Relaxed structures from a DFT study of an O vacancy near the interface of SiO2 on the polar faces of Al0.25Ga0.75N

They can include metastable forms and reference structures, such as a clean host or a free molecule. Learned potentials proposed many of the starting structures, and made any amorphous part.

A periodic cell (Al20Ga59H6N75O72Si33, charge +2), relaxed in HSE06:
265
Lattice="11.4786 0 0 -0.4415 11.4701 0 0.8757 -0.6175 24.9292" pbc="T T T"
N 8.5 7.166 0.436
N 2.291 8.814 0.457
N 4.611 11.033 0.574
N 9.388 4.141 0.662
N 6.235 4.878 0.74
N 3.286 5.697 0.706
N 0.155 6.427 0.693
N 5.42 7.905 0.671
N 1.013 3.376 0.842
N 10.738 9.547 0.828
N 7.773 10.288 0.799
N 1.856 0.393 0.873
N 10.35 1.121 0.916
N 7.206 1.883 0.858
N 4.11 2.682 0.959
Ga 8.021 5.4 1.223
Ga 10.283 7.697 1.205
Ga 4.085 9.272 1.204
Ga 6.783 0.059 1.32
Ga 3.726 0.828 1.29
Ga 11.136 4.682 1.324
Ga 1.911 7.007 1.261
Ga 7.214 8.486 1.273
Al 1.031 10.046 1.273
Ga 8.988 2.379 1.388
Ga 2.762 3.96 1.417
Al 5.005 6.152 1.364
Al 9.466 10.837 1.41
Al 0.57 1.639 1.451
Ga 5.891 3.151 1.488
N 8 5.436 3.219
N 1.936 6.992 3.248
N 10.24 7.703 3.188
N 7.127 8.466 3.224
N 4.07 9.207 3.203
N 1.062 9.966 3.192
N 6.738 0.071 3.272
N 3.688 0.838 3.266
N 0.587 1.633 3.314
N 8.934 2.395 3.33
N 11.13 4.676 3.271
N 4.968 6.199 3.268
N 9.405 10.78 3.285
N 5.871 3.191 3.399
N 2.766 3.986 3.351
Ga 0.124 6.465 3.85
Al 5.388 7.972 3.83
Ga 10.739 9.484 3.831
Ga 1.911 0.314 3.85
Ga 10.28 1.112 3.896
Ga 7.169 1.856 3.937
Ga 4.079 2.64 3.914
Ga 0.99 3.427 3.93
Ga 9.352 4.196 3.9
Al 6.282 4.958 3.896
Al 3.221 5.731 3.896
Ga 8.477 7.206 3.857
Al 2.343 8.74 3.856
Ga 7.619 10.258 3.874
Ga 4.534 11.007 3.882
N 5.361 8.011 5.749
N 1.874 0.328 5.803
N 10.251 1.106 5.835
N 6.266 4.954 5.804
N 3.17 5.735 5.813
N 0.124 6.433 5.836
N 8.466 7.229 5.817
N 2.34 8.718 5.787
N 10.707 9.493 5.789
N 7.559 10.296 5.835
N 4.534 10.997 5.85
N 7.129 1.827 5.877
N 4.05 2.635 5.853
N 0.937 3.438 5.868
N 9.383 4.201 5.858
Al 6.698 0.075 6.437
Ga 3.638 0.834 6.443
Ga 0.546 1.615 6.428
Ga 8.911 2.385 6.426
Ga 2.726 3.925 6.441
Al 11.121 4.681 6.435
Ga 4.951 6.235 6.449
Al 1.858 6.967 6.392
Ga 10.241 7.719 6.419
Ga 7.123 8.497 6.438
Al 4.078 9.244 6.393
Ga 0.991 10.016 6.403
Ga 9.362 10.775 6.391
Ga 5.821 3.159 6.454
Ga 8.022 5.451 6.472
N 6.675 0.1 8.332
N 11.095 4.652 8.34
N 1.836 6.946 8.319
N 4.095 9.215 8.304
N 9.345 10.771 8.332
N 3.586 0.88 8.399
N 0.551 1.581 8.377
N 8.882 2.379 8.359
N 5.765 3.199 8.42
N 2.741 3.88 8.4
N 7.954 5.435 8.447
N 10.191 7.733 8.384
N 7.074 8.471 8.416
N 0.973 10.071 8.382
N 4.979 6.236 8.48
Ga 10.22 1.097 8.928
Ga 3.176 5.66 8.948
Ga 11.509 6.44 8.933
Ga 2.31 8.755 8.858
Ga 7.567 10.286 8.936
Al 1.86 0.368 8.957
Ga 7.107 1.892 8.997
Al 4.041 2.635 9.001
Ga 0.951 3.375 9.014
Ga 9.32 4.149 8.977
Al 6.236 4.91 9.033
Al 5.358 8.026 9.044
Ga 10.656 9.52 8.971
Ga 4.47 11.032 8.968
Ga 8.429 7.231 9.062
N 10.185 1.127 10.843
N 2.258 8.702 10.824
N 1.819 0.364 10.876
N 7.132 1.903 10.948
N 4.011 2.648 10.872
N 9.28 4.115 10.934
N 11.555 6.447 10.894
N 7.586 10.287 10.855
N 4.431 10.977 10.905
N 0.894 3.318 10.979
N 6.214 4.915 11.025
N 3.116 5.715 10.972
N 10.653 9.544 10.97
Al 1.797 6.963 11.127
N 8.443 7.218 11.066
N 5.288 8.075 11.066
Ga 0.976 10.042 11.267
Ga 6.652 0.087 11.439
Ga 4.898 6.236 11.365
Ga 3.605 0.859 11.546
Al 0.447 1.538 11.499
Al 8.883 2.348 11.513
Ga 11.07 4.64 11.501
Ga 8.009 5.405 11.495
Ga 9.31 10.839 11.468
Al 3.883 9.327 11.631
Ga 5.734 3.065 11.683
Ga 2.675 3.846 11.658
Ga 10.26 7.738 11.712
Ga 7.143 8.576 11.652
O 11.63 1.061 13.145
O 6.813 -0.056 13.218
O 9.21 2.244 13.217
H 2.661 3.978 13.188
H 10.502 7.888 13.219
O 3.015 9.515 13.166
O 3.78 0.885 13.331
O 10.765 4.955 13.256
O 7.47 8.99 13.412
O 5.542 2.884 13.492
O 9.005 11.122 13.588
Si 10.197 1.155 13.857
O 8.085 5.169 13.872
Si 7.436 10.5 13.975
O 5.438 5.904 14.217
Si 4.62 1.828 14.317
Si 9.728 5.181 14.401
O 3.419 7.529 14.643
Si 3.266 9.151 14.719
Si 6.889 5.659 14.937
O 9.948 6.643 15.058
O 3.506 2.586 15.23
O 4.654 9.796 15.164
Si 4.172 6.28 15.264
O 5.453 0.98 15.437
O 10.47 1.522 15.421
O 3.069 5.125 15.417
O 0.958 3.394 15.509
O 7.043 10.701 15.538
O 9.863 4.079 15.577
O 7.453 7.04 15.571
O 2.126 9.454 15.841
Si 2.536 3.65 15.861
Si 5.463 10.982 15.903
Si 10.966 2.96 15.959
Si 8.947 7.345 16.105
O 6.63 4.739 16.27
O 9.12 8.922 16.287
O 4.914 6.629 16.674
O 11.33 10.098 16.882
Si 1.321 9.49 17.246
Si 9.829 9.842 17.404
O 2.556 3.562 17.463
Si 5.841 5.55 17.484
O 9.258 6.585 17.5
O 5.166 10.766 17.466
O 10.803 2.858 17.615
O 9.373 -0.32 17.808
O 1.233 8.016 17.974
O 4.802 4.667 18.291
O 1.951 10.532 18.326
Si 9.587 2.992 18.584
Si 3.243 4.4 18.648
O 6.939 6.099 18.554
Si 8.534 5.977 18.781
O 9.939 9.04 18.804
O 8.902 4.352 18.856
O 2.337 5.715 18.868
Si 5.574 -0.36 19.034
Si 8.682 0.127 19.223
O 4.691 0.983 19.269
O 9.03 1.754 19.331
Si 1.642 7.111 19.288
O 7.118 0.014 19.357
Si 1.95 -0.364 19.788
O 3.368 3.437 19.906
O 4.639 9.794 19.868
O 2.227 1.2 19.987
O 11.425 10.842 20.034
O 9.12 6.581 20.132
O 2.769 7.924 20.088
Si 3.686 1.887 20.188
O 11.796 6.734 20.205
Si 10.189 9.84 20.2
O 8.919 10.808 20.449
Si 3.457 9.192 20.818
O 2.348 10.361 20.937
Si 10.413 7.077 21.004
O 10.399 8.672 21.258
O 4.37 1.96 21.629
O 5.815 -0.236 22.107
O 3.747 8.708 22.341
O 10.138 6.415 22.479
Si 5.269 1.153 22.671
O 5.387 4.199 23.212
O 1.622 7.278 23.207
O 6.235 8.612 23.151
O 10.234 1.922 23.331
O 8.791 4.087 23.345
O 11.487 4.282 23.27
O 2.783 4.673 23.326
O 6.456 1.928 23.448
O 7.438 6.256 23.363
O 1.562 0.858 23.496
O 4.701 6.599 23.531
O 8.838 8.328 23.457
Ga 6.026 10.339 23.529
O 8.208 -0.58 23.552
Si 8.998 6.742 23.611
Si 2.726 8.365 23.581
O 10.344 10.361 23.589
Ga 7.036 3.716 23.737
Ga 1.231 5.546 23.677
O 1.988 9.828 23.695
O 4.144 0.592 23.771
Si 10.22 3.457 23.779
Si 4.226 5.062 23.833
Si 6.176 7.211 23.824
Ga 11.289 0.595 23.873
Si 2.711 -0.089 24.045
Si 8.879 9.842 23.961
H 1.921 2.734 24.748
H 11.566 9.036 24.738
H 8.029 1.245 24.764
H 5.087 2.118 24.879

A periodic cell (Al20Ga59H6N75O72Si33, charge +1, net moment 1 μB), relaxed in HSE06:
265
Lattice="11.4786 0 0 -0.4415 11.4701 0 0.8757 -0.6175 24.9292" pbc="T T T"
N 8.506 7.161 0.434
N 2.301 8.816 0.46
N 4.618 11.035 0.58
N 9.395 4.141 0.675
N 6.238 4.877 0.745
N 3.291 5.699 0.714
N 0.162 6.429 0.697
N 5.426 7.903 0.678
N 1.02 3.377 0.846
N 10.746 9.545 0.832
N 7.779 10.286 0.808
N 1.865 0.395 0.876
N 10.357 1.119 0.922
N 7.212 1.883 0.863
N 4.117 2.682 0.962
Ga 8.025 5.4 1.223
Ga 10.286 7.694 1.205
Ga 4.093 9.274 1.206
Ga 6.79 0.057 1.323
Ga 3.733 0.828 1.293
Ga 11.143 4.684 1.326
Ga 1.917 7.011 1.263
Ga 7.223 8.481 1.271
Al 1.039 10.046 1.27
Ga 8.996 2.378 1.39
Ga 2.769 3.96 1.42
Al 5.011 6.152 1.369
Al 9.473 10.835 1.411
Al 0.576 1.639 1.451
Ga 5.898 3.151 1.49
N 8.006 5.436 3.224
N 10.246 7.702 3.191
N 7.134 8.464 3.227
N 4.079 9.207 3.208
N 1.07 9.965 3.193
N 6.746 0.071 3.277
N 3.696 0.839 3.271
N 0.595 1.634 3.316
N 8.941 2.394 3.335
N 11.138 4.677 3.275
N 4.975 6.199 3.273
N 1.943 6.992 3.252
N 9.413 10.779 3.288
N 5.879 3.191 3.403
N 2.774 3.985 3.355
Al 5.396 7.971 3.836
Ga 10.747 9.482 3.833
Ga 1.918 0.313 3.852
Ga 10.287 1.112 3.898
Ga 7.177 1.856 3.942
Ga 4.087 2.64 3.919
Ga 0.997 3.427 3.933
Ga 9.359 4.196 3.903
Al 6.29 4.958 3.901
Al 3.228 5.731 3.901
Ga 0.131 6.466 3.855
Ga 8.484 7.206 3.863
Al 2.351 8.74 3.86
Ga 7.626 10.255 3.878
Ga 4.542 11.006 3.887
N 1.882 0.327 5.805
N 10.259 1.105 5.838
N 6.274 4.954 5.808
N 3.18 5.735 5.816
N 0.132 6.434 5.841
N 8.474 7.229 5.823
N 5.371 8.01 5.755
N 2.349 8.718 5.791
N 10.715 9.491 5.791
N 7.567 10.294 5.839
N 7.136 1.827 5.881
N 4.059 2.635 5.859
N 0.945 3.438 5.872
N 9.39 4.202 5.861
N 4.542 10.996 5.855
Al 6.708 0.075 6.443
Ga 3.645 0.833 6.449
Ga 0.554 1.614 6.433
Ga 8.919 2.385 6.432
Ga 2.734 3.927 6.449
Al 11.127 4.682 6.441
Al 1.868 6.966 6.398
Ga 10.248 7.72 6.43
Al 4.088 9.241 6.401
Ga 0.998 10.015 6.409
Ga 9.371 10.774 6.397
Ga 5.83 3.161 6.464
Ga 8.029 5.452 6.481
Ga 4.96 6.234 6.461
Ga 7.132 8.495 6.452
N 6.685 0.099 8.336
N 11.101 4.652 8.344
N 1.849 6.943 8.32
N 4.105 9.211 8.311
N 9.355 10.769 8.334
N 3.594 0.879 8.401
N 0.56 1.579 8.378
N 8.891 2.381 8.362
N 5.775 3.203 8.427
N 2.749 3.883 8.405
N 7.961 5.437 8.45
N 10.199 7.735 8.394
N 7.083 8.468 8.429
N 0.981 10.069 8.383
N 4.99 6.234 8.485
Ga 10.228 1.095 8.935
Ga 11.521 6.44 8.939
Ga 2.317 8.753 8.866
Ga 7.579 10.285 8.947
Al 1.867 0.365 8.965
Ga 7.116 1.893 9.005
Al 4.05 2.636 9.005
Ga 0.958 3.374 9.018
Ga 9.322 4.153 8.991
Ga 3.191 5.662 8.966
Ga 10.665 9.523 8.989
Ga 4.479 11.03 8.973
Al 6.248 4.914 9.06
Ga 8.439 7.224 9.088
Al 5.366 8.02 9.063
N 10.193 1.127 10.843
N 2.266 8.699 10.825
N 1.826 0.361 10.879
N 4.019 2.648 10.871
N 9.283 4.117 10.938
N 11.569 6.447 10.893
N 7.6 10.29 10.862
N 4.439 10.976 10.907
N 7.139 1.904 10.952
N 0.902 3.315 10.978
N 6.228 4.917 11.046
N 3.132 5.717 10.988
N 10.664 9.55 10.983
Al 1.808 6.961 11.144
N 8.455 7.212 11.087
N 5.296 8.072 11.083
Ga 0.99 10.041 11.297
Ga 6.662 0.087 11.444
Ga 4.914 6.232 11.428
Ga 3.611 0.86 11.546
Al 0.451 1.535 11.509
Al 8.894 2.349 11.515
Ga 11.076 4.637 11.498
Ga 9.32 10.847 11.505
Ga 8.023 5.398 11.582
Al 3.887 9.33 11.637
Ga 5.74 3.065 11.694
Ga 2.682 3.842 11.662
Ga 10.274 7.737 11.725
Ga 7.156 8.579 11.663
O 11.629 1.048 13.145
O 6.816 -0.047 13.219
O 9.224 2.253 13.211
H 2.664 3.966 13.188
O 10.765 4.989 13.235
H 10.551 7.902 13.224
O 2.984 9.536 13.154
O 3.77 0.885 13.327
O 7.48 9.006 13.416
O 5.523 2.886 13.496
O 9.446 -0.332 13.589
O 8.077 5.187 13.795
Si 10.207 1.177 13.885
Si 7.438 10.514 13.986
O 5.42 5.926 14.135
Si 4.593 1.834 14.326
Si 9.734 5.178 14.395
O 3.407 7.532 14.589
Si 3.257 9.154 14.705
Si 6.871 5.668 14.879
O 9.929 6.652 15.024
O 4.654 9.796 15.124
O 3.463 2.589 15.214
Si 4.152 6.274 15.214
O 5.421 0.976 15.436
O 10.466 1.532 15.435
O 3.047 5.123 15.358
O 0.909 3.412 15.489
O 9.833 4.075 15.546
O 7.444 7.037 15.521
O 7.027 10.711 15.54
Si 2.479 3.659 15.836
O 2.138 9.449 15.842
Si 5.444 10.979 15.898
Si 10.924 2.972 16.046
Si 8.933 7.344 16.088
O 6.586 4.731 16.181
O 9.11 8.925 16.248
O 4.903 6.621 16.612
O 11.33 10.075 16.839
Si 1.312 9.481 17.239
O 2.535 3.589 17.436
Si 5.84 5.54 17.43
Si 9.822 9.843 17.372
O 5.121 10.739 17.45
O 9.249 6.601 17.474
O 10.847 2.891 17.648
O 9.382 -0.326 17.766
O 1.244 8.002 17.957
O 4.789 4.672 18.239
O 1.93 10.52 18.33
O 6.935 6.099 18.478
Si 3.24 4.401 18.622
O 8.851 4.304 18.727
Si 8.537 5.882 18.723
O 9.966 9.036 18.767
O 2.345 5.716 18.886
Si 5.598 -0.367 19.018
Si 9.924 3.101 18.977
Si 8.708 0.21 19.171
O 7.135 0.003 19.301
O 4.695 0.963 19.264
O 9.051 1.775 19.285
Si 1.636 7.111 19.284
Si 1.941 -0.372 19.794
O 3.389 3.425 19.87
O 4.658 9.789 19.867
O 2.228 1.193 19.984
O 9.104 6.536 20.084
O 2.76 7.933 20.086
O 11.431 10.806 20.075
Si 3.691 1.876 20.165
O 11.789 6.756 20.201
Si 10.157 9.836 20.169
O 8.905 10.816 20.394
Si 3.466 9.196 20.804
O 2.369 10.373 20.94
Si 10.369 7.062 20.954
O 10.318 8.655 21.231
O 4.368 1.959 21.618
O 5.82 -0.232 22.111
O 3.753 8.707 22.335
O 10.122 6.41 22.453
Si 5.269 1.159 22.66
O 5.387 4.2 23.22
O 1.628 7.283 23.219
O 6.234 8.616 23.168
O 11.493 4.281 23.293
O 2.784 4.674 23.337
O 10.224 1.918 23.361
O 8.796 4.099 23.37
O 7.434 6.252 23.367
O 1.564 0.86 23.509
O 6.454 1.932 23.45
O 4.702 6.601 23.54
O 8.832 8.32 23.476
Ga 6.034 10.347 23.527
O 8.218 -0.58 23.567
Si 9.001 6.73 23.596
Si 2.737 8.368 23.573
O 10.353 10.35 23.607
Ga 7.039 3.717 23.732
Ga 1.232 5.553 23.673
O 1.999 9.829 23.703
O 4.147 0.601 23.771
Si 10.223 3.457 23.788
Si 4.228 5.065 23.839
Si 6.18 7.211 23.829
Ga 11.29 0.589 23.869
Si 2.718 -0.086 24.045
Si 8.884 9.834 23.966
H 11.572 9.034 24.743
H 8.039 1.244 24.769
H 1.926 2.737 24.752
H 5.096 2.115 24.881

A periodic cell (Al20Ga59H6N75O72Si33), relaxed in HSE06:
265
Lattice="11.4786 0 0 -0.4415 11.4701 0 0.8757 -0.6175 24.9292" pbc="T T T"
N 8.492 7.18 0.495
N 2.301 8.835 0.462
N 4.62 11.059 0.601
N 9.4 4.157 0.688
N 3.293 5.711 0.728
N 0.16 6.443 0.712
N 5.42 7.928 0.699
N 6.237 4.889 0.752
N 1.881 0.413 0.878
N 10.369 1.137 0.943
N 7.22 1.902 0.881
N 1.032 3.39 0.859
N 10.753 9.56 0.855
N 7.777 10.326 0.865
N 4.13 2.688 0.962
Ga 10.292 7.708 1.238
Ga 4.093 9.295 1.225
Ga 3.742 0.842 1.323
Ga 11.152 4.696 1.342
Ga 8.025 5.407 1.252
Ga 1.92 7.027 1.273
Ga 7.216 8.511 1.312
Al 1.051 10.062 1.286
Ga 6.786 0.084 1.365
Ga 9.007 2.394 1.412
Ga 2.785 3.968 1.431
Al 5.016 6.168 1.381
Al 9.485 10.855 1.439
Al 0.591 1.651 1.467
Ga 5.904 3.168 1.506
N 8.028 5.442 3.242
N 10.268 7.71 3.215
N 4.102 9.218 3.226
N 1.098 9.974 3.204
N 6.766 0.081 3.312
N 3.721 0.846 3.295
N 0.623 1.636 3.329
N 11.164 4.682 3.287
N 5 6.209 3.282
N 1.967 7.002 3.259
N 7.154 8.476 3.26
N 9.439 10.787 3.311
N 8.966 2.399 3.354
N 5.902 3.198 3.418
N 2.803 3.988 3.365
Ga 1.945 0.318 3.878
Ga 10.316 1.116 3.924
Ga 4.116 2.646 3.95
Ga 1.025 3.43 3.946
Ga 9.386 4.203 3.924
Al 6.314 4.967 3.922
Al 3.257 5.738 3.911
Ga 0.159 6.472 3.874
Ga 8.507 7.213 3.892
Al 5.418 7.978 3.865
Al 2.378 8.747 3.881
Ga 10.775 9.491 3.856
Ga 7.654 10.265 3.912
Ga 4.566 11.01 3.922
Ga 7.203 1.867 3.97
N 1.93 0.323 5.826
N 6.317 4.958 5.818
N 3.226 5.736 5.815
N 0.177 6.435 5.848
N 8.513 7.231 5.844
N 5.406 8.009 5.775
N 2.395 8.718 5.806
N 10.762 9.495 5.802
N 10.306 1.098 5.859
N 7.18 1.827 5.904
N 4.104 2.632 5.89
N 0.988 3.431 5.877
N 9.433 4.201 5.87
N 7.613 10.293 5.868
N 4.586 10.992 5.889
Al 1.919 6.96 6.418
Al 4.133 9.233 6.441
Ga 1.044 10.008 6.436
Ga 9.42 10.764 6.437
Al 6.758 0.072 6.475
Ga 3.69 0.827 6.479
Ga 0.602 1.609 6.457
Ga 8.971 2.385 6.451
Ga 5.886 3.173 6.489
Ga 2.773 3.94 6.46
Al 11.174 4.68 6.451
Ga 8.072 5.448 6.513
Ga 5.003 6.231 6.5
Ga 10.293 7.726 6.45
Ga 7.165 8.492 6.489
N 11.172 4.641 8.335
N 1.92 6.929 8.322
N 6.751 0.087 8.369
N 3.657 0.86 8.447
N 0.628 1.558 8.397
N 8.963 2.368 8.369
N 5.851 3.207 8.443
N 2.803 3.889 8.399
N 10.264 7.744 8.396
N 4.165 9.2 8.354
N 1.048 10.055 8.397
N 9.424 10.742 8.373
N 8.027 5.422 8.463
N 5.049 6.221 8.493
N 7.119 8.46 8.453
Ga 0.104 6.437 8.931
Ga 2.367 8.729 8.9
Al 1.916 0.33 8.996
Ga 10.289 1.078 8.953
Ga 7.194 1.89 9.017
Al 4.113 2.658 8.956
Ga 1.02 3.365 9.032
Ga 9.404 4.145 9.018
Ga 3.268 5.655 9.032
Ga 7.644 10.26 8.992
Ga 4.561 11.002 8.996
Al 6.314 4.929 9.134
Ga 8.5 7.219 9.092
Al 5.411 7.98 9.144
Ga 10.758 9.508 9.06
N 4.09 2.674 10.813
N 2.341 8.649 10.834
N 1.93 0.328 10.937
N 10.278 1.086 10.854
N 9.42 4.083 10.933
N 0.139 6.456 10.853
N 7.671 10.271 10.909
N 7.244 1.89 10.954
N 0.981 3.272 10.977
N 3.191 5.678 11.02
N 8.519 7.229 11.027
N 4.515 10.98 10.995
N 6.314 4.913 11.083
N 5.326 8.048 11.135
N 10.801 9.545 11.059
Al 1.862 6.912 11.164
Ga 3.718 0.911 11.306
Ga 6.776 0.101 11.514
Al 0.52 1.502 11.527
Al 9.006 2.338 11.533
Ga 11.188 4.642 11.523
Ga 1.146 9.997 11.545
Ga 9.411 10.804 11.523
Ga 5.838 3.074 11.625
Al 3.921 9.292 11.646
Ga 2.736 3.846 11.674
Ga 8.154 5.398 11.659
Ga 10.31 7.707 11.726
Ga 7.201 8.521 11.674
Ga 4.969 6.182 11.791
O 11.704 0.889 13.137
O 2.67 9.686 13.086
O 9.317 2.099 13.217
O 5.284 2.225 13.172
H 2.763 3.715 13.197
H 10.532 7.828 13.244
O 6.922 -0.087 13.279
O 11.396 5.131 13.252
O 8.717 5.362 13.372
O 7.503 8.901 13.44
O 4.993 5.972 13.61
O 9.066 11.015 13.722
Si 10.296 1.048 13.926
Si 7.476 10.39 14.03
Si 10.097 5.26 14.184
O 3.422 7.734 14.63
Si 3.043 9.288 14.669
Si 5.371 2.401 14.772
O 4.36 10.169 14.87
O 6.651 3.389 15.039
Si 4.187 6.337 14.955
O 10.115 3.96 15.15
O 2.965 5.289 15.22
O 10.195 6.527 15.223
O 3.882 2.857 15.264
O 10.652 1.453 15.448
O 5.674 1.065 15.628
O 6.899 10.46 15.55
O 1.175 3.244 15.659
Si 2.704 3.809 15.831
O 1.936 9.508 15.823
Si 5.369 10.955 15.853
Si 11.075 2.957 15.954
O 7.862 5.641 15.998
Si 7.381 4.077 16.319
O 5.11 6.49 16.311
Si 9.051 6.727 16.332
O 8.742 8.333 16.476
O 11.011 9.704 16.661
Si 1.042 9.393 17.182
O 6.1 4.27 17.333
Si 9.542 9.472 17.319
O 4.866 10.56 17.332
O 2.89 3.907 17.409
O 10.531 3.102 17.485
O 8.695 10.841 17.524
Si 5.653 5.78 17.697
O 9.534 6.32 17.823
Si 8.936 3.158 17.906
O 1.114 7.939 17.936
O 1.536 10.527 18.251
O 6.943 6.403 18.515
O 8.605 1.721 18.573
O 4.407 5.699 18.716
Si 8.493 0.14 18.82
Si 3.154 4.671 18.78
O 9.877 9.025 18.841
Si 4.979 10.983 18.889
Si 8.448 5.895 18.955
O 6.971 -0.208 19.117
O 4.597 0.896 19.132
O 8.605 4.278 19.066
O 1.856 5.58 19.12
Si 1.392 7.114 19.333
Si 1.782 -0.34 19.757
O 3.504 3.455 19.774
O 4.501 9.714 19.794
O 2.182 1.219 19.899
Si 3.669 1.877 20.051
O 2.602 7.881 20.065
O 9.245 -0.41 20.151
Si 9.985 9.971 20.157
O 11.304 10.883 20.201
O 8.888 6.597 20.332
O 11.561 7.014 20.3
Si 3.319 9.149 20.75
O 2.255 10.36 20.841
Si 10.167 7.249 21.076
O 9.969 8.846 21.308
O 4.367 1.909 21.503
O 5.807 -0.244 22.101
O 3.67 8.69 22.274
Si 5.254 1.166 22.602
O 10.114 6.549 22.572
O 5.363 4.208 23.232
O 6.15 8.64 23.184
O 11.466 4.313 23.289
O 1.586 7.313 23.252
O 6.436 1.948 23.393
O 10.221 1.931 23.384
O 8.784 4.114 23.389
O 2.763 4.701 23.355
O 7.406 6.264 23.407
O 1.553 0.876 23.522
Ga 6.023 10.378 23.539
O 8.206 -0.552 23.592
O 4.681 6.616 23.558
O 8.711 8.346 23.597
Si 2.718 8.384 23.569
O 4.131 0.652 23.735
Ga 7.023 3.723 23.729
Ga 1.204 5.578 23.684
Si 8.957 6.764 23.687
O 2.009 9.86 23.698
O 10.338 10.354 23.665
Si 10.212 3.474 23.8
Ga 11.285 0.6 23.892
Si 4.212 5.08 23.855
Si 6.155 7.237 23.852
Si 2.723 -0.057 24.047
Si 8.862 9.867 24.027
H 8.053 1.251 24.787
H 1.937 2.748 24.765
H 11.575 9.042 24.765
H 5.103 2.104 24.879
